[ωB97X-D3(BJ)] gaseous Zr(NCO)(NMe2)3⁻, doublet, anion of: tris(dimethylamido)(isocyanato)zirconium: Hirshfeld spin population per dimethylamido ligand = 0.06